Simulation summary

Task: estimate the r2SCAN meta-GGA result for Cs3AuSn4 (P-4m2).
Answer: density 4.96 g/cm³, energy above competing phases 44 meV/atom and cohesive energy 2.70 eV/atom

Task: estimate the r2SCAN+rVV10 result for F<sub>4</sub>Ge<sub>3</sub>O<sub>4</sub> (P2/m, #10).
Answer: bulk modulus 79 GPa

Task: estimate the r2SCAN+D4 result for BFO (Pca2<sub>1</sub>, #29) (orbitals: B F O).
Answer: exfoliation energy 10.2 meV/Å², share of B s at the top of a free layer's filled states 0.0 %, share of B p at the top of a free layer's filled states 1 %, share of F s at the top of a free layer's filled states 0.0 %, share of F p at the top of a free layer's filled states 14 % and share of O s at the top of a free layer's filled states 1 %

Q: What does r2SCANh give for Cu<sub>3</sub>Li<sub>5</sub>S<sub>4</sub> (P3m1, #156)?
A: The calculated least direct gap is 2.42 eV, the density is 3.51 g/cm³ and the energy above competing phases is 58 meV/atom.

Q: What does r2SCAN+U give for O<sub>2</sub>V (I4/m, #87)?
A: The magnetic moment is 0.00 μB per atom.

Task: estimate the r2SCAN meta-GGA result for Ge<sub>2</sub>N<sub>3</sub>Na (Cmc2<sub>1</sub>, #36).
Answer: density 4.78 g/cm³, energy above competing phases -124 meV/atom and cohesive energy 4.21 eV/atom

Task: estimate the r2SCAN+U result for Ac<sub>2</sub>Ni<sub>2</sub>O<sub>5</sub> (Pmmm, #47).
Answer: volume 13.3 Å³ per atom

Task: estimate the r2SCAN meta-GGA result for As<sub>2</sub>Au<sub>3</sub>Cs<sub>3</sub> (Cmcm, #63).
Answer: magnetic moment 0.00 μB per atom

Q: What does r2SCAN meta-GGA give for Mn<sub>7</sub>O<sub>12</sub>Th (Im-3, #204)?
A: The density is 6.38 g/cm³, the energy above competing phases is 43 meV/atom, the cohesive energy is 5.48 eV/atom and the states at Fermi level is 0.18 per eV per atom.

Q: What does r2SCAN+rVV10 give for K2PdBr3F3 (R3m)?
A: The density is 3.66 g/cm³ and the cohesive energy is 3.14 eV/atom.

Task: estimate the r2SCAN+rVV10 result for Bi<sub>2</sub>Li<sub>3</sub>Y (P-3m1, #164).
Answer: density 6.53 g/cm³, energy above competing phases -18 meV/atom and cohesive energy 3.19 eV/atom

Q: What does r2SCAN meta-GGA give for CuNi<sub>2</sub>Zn (Fm-3m, #225)?
A: The volume is 11.2 Å³ per atom.